DFT results

Formula & Case & Method & Remark & Thermodynamically stable charge state for all Fermi levels in the gap of bixbyite In$_{2}$O$_{3}$ [e] \\
\hline
vacant O site with 2 hydrogen atoms introduced, located close to where amorphous Al$_{2}$O$_{3}$ meets the (001) face of bixbyite In$_{2}$O$_{3}$ & d$_{int}$ = 1.9 Å (in a-Al$_{2}$O$_{3}$, from interface #1) & HSE06 & one site in one model; shallow levels aren't counted; the passivant doesn't stay bonded at the defect; includes a wider rearrangement of the stack & 4 \\